B/Nb(110) penetration TS, 1.6 B atoms/nm², between its most stable site up to 2.15 Å deep and that 2.15 to 4.3 Å deep by rev-vdW-DF2 => vibrational wavenumber of B in the frozen host (lower of two modes normal to the path) 638 cm-1, B vib. freq. (fixed host, higher of 2 modes ⊥ to path) 669 cm-1
interstitial B in the subsurface of Si-terminated PtSi(011), axes b < a < c, 1.3 B atoms/nm², most stable site 2.37 to 4.73 Å deep by rev-vdW-DF2 (remark: a host atom moved far off its site) => wavenumber ν̃ of the lowest of three localised boron vibrations in a static lattice 449 cm-1, B vibrational frequency (second highest of three modes, frozen lattice) 586 cm-1, B vibrational frequency (highest of three modes, frozen lattice) 628 cm-1